Calculated properties

Formula & Symmetry & Functional & Lowest Γ-point phonon frequency excluding acoustic modes (imaginary reported as negative) [cm⁻¹] \\
\hline
CaBiPO6 & P312 & SevenNet-0 (machine-learned potential) & 91.09 \\